{"compound": "B2CLa", "space_group": "R-3m", "method": "PBEsol", "ΔH_f [eV per atom]": -0.46}
{"compound": "GaGeHf4Si2", "space_group": "P-6m2", "method": "LDA", "ΔH_f [eV per atom]": -0.49}
{"compound": "W2Au", "space_group": "C2/m", "method": "PET-OMat-S (machine-learned potential)", "ΔH_f [eV per atom]": 0.35}
{"compound": "Bi3O2Sr7", "space_group": "I4/mmm", "method": "MACE-MPA-0 (machine-learned potential)", "ΔH_f [eV per atom]": -1.55}
{"compound": "MgAs2O6", "space_group": "P-31m", "method": "r²SCAN", "ΔH_f [eV per atom]": -1.82}
{"compound": "AlAsGaN", "space_group": "Pmm2", "system": "22% unlike-species pairs, Pmm2 ordering", "method": "PET-OMAD-S (machine-learned potential)", "ΔH_f [eV per atom]": -0.39}
{"compound": "Sn3Zn2SeTe4", "space_group": "R3m", "method": "vdW-DF2", "remark": "doubtful: it includes the strain energy of another functional's geometry", "ΔH_f [eV per atom]": -0.14}
{"compound": "Ti2VW3", "space_group": "P4/mmm", "method": "RPA@r2SCAN", "ΔH_f [eV per atom]": 0.11}
{"compound": "ordered AlP0.5As0.5", "space_group": "R-3m", "method": "r²SCAN", "ΔH_f [eV per atom]": -0.35}
{"compound": "Hg2S5Se2Zn5", "space_group": "R3m", "method": "SG4", "remark": "doubtful: it includes the strain energy of another functional's geometry", "ΔH_f [eV per atom]": -0.51}
{"compound": "CsLaSeTe", "space_group": "R3m", "method": "HSE06", "ΔH_f [eV per atom]": -1.86}
{"compound": "AgPdPtZn", "space_group": "I4/mmm", "method": "r²SCAN", "ΔH_f [eV per atom]": -0.36}
{"compound": "CoGaO6Sr", "space_group": "P312", "method": "PBEsol", "remark": "doubtful: the run may have ended in a false, metastable or unconverged electronic or spin state", "ΔH_f [eV per atom]": -1.29}
{"compound": "CoMn7", "space_group": "Fm-3m", "method": "SevenNet-0 (machine-learned potential)", "remark": "not the ground state", "ΔH_f [eV per atom]": 0.00}
{"compound": "Sr2CoZnO2Se2", "space_group": "P3m1", "method": "LDA", "remark": "doubtful: it includes the strain energy of another functional's geometry", "ΔH_f [eV per atom]": -1.71}
{"compound": "Au8Sn3", "space_group": "C2/m", "method": "PBEsol", "ΔH_f [eV per atom]": -0.07}
{"compound": "MgOSc3", "space_group": "Cmmm", "method": "MACE-MPA-0 (machine-learned potential)", "ΔH_f [eV per atom]": -1.26}
{"compound": "C2N4Sn", "space_group": "Pn-3m", "method": "MACE-MPA-0 (machine-learned potential)", "ΔH_f [eV per atom]": 0.21}
{"compound": "AlAu2", "space_group": "P6_3/mmc", "method": "SevenNet-l3i5 (machine-learned potential)", "ΔH_f [eV per atom]": -0.31, "lab value": "AlAu2 (γ): formation enthalpy = -104.7 kJ/mol, or -0.3617 eV/atom"}
{"compound": "AuLuPd3", "space_group": "P-1", "method": "r2SCAN+D3(BJ)", "remark": "doubtful: it includes the strain energy of another functional's geometry", "ΔH_f [eV per atom]": -0.68}
{"compound": "MnSn6", "space_group": "Cmcm", "method": "PBEsol", "ΔH_f [eV per atom]": 0.10}
{"compound": "Ti4TaCrSi4", "space_group": "P3m1", "method": "PET-OMat-S (machine-learned potential)", "ΔH_f [eV per atom]": 0.10}
{"compound": "As2BaH8", "space_group": "C2/m", "method": "rev-vdW-DF2", "ΔH_f [eV per atom]": 0.04}
{"compound": "SbSe4Te", "space_group": "C2/c", "method": "PET-MAD-S 1.6 (machine-learned potential)", "remark": "doubtful: it includes the strain energy of another functional's geometry", "ΔH_f [eV per atom]": -0.11}
{"compound": "La4SbTe3", "space_group": "Cmmm", "method": "PBEsol", "ΔH_f [eV per atom]": -1.54}
{"compound": "Pt2Se6Te", "space_group": "P-31m", "method": "AM05", "ΔH_f [eV per atom]": -0.22}
{"compound": "GeRh2SiSr2", "space_group": "P4mm", "method": "HSE06", "remark": "doubtful: it includes the strain energy of another functional's geometry", "ΔH_f [eV per atom]": -0.87}
{"compound": "Zr2GeAs3", "space_group": "P-4m2", "method": "PBEsol", "ΔH_f [eV per atom]": -0.88}
{"compound": "BaO8P2Sc", "space_group": "P-3m1", "method": "MACE-MPA-0 (machine-learned potential)", "ΔH_f [eV per atom]": -2.85}
{"compound": "In3Sb2Sc3Te4", "space_group": "P-1", "method": "PET-OMat-S (machine-learned potential)", "ΔH_f [eV per atom]": -0.66}
{"compound": "VNi", "space_group": "I41/amd", "method": "RPA@PBEsol", "remark": "doubtful: it includes the strain energy of another functional's geometry", "ΔH_f [eV per atom]": -0.06}
{"compound": "AlHf2N6Nb3", "space_group": "Amm2", "method": "PBEsol", "ΔH_f [eV per atom]": -1.32}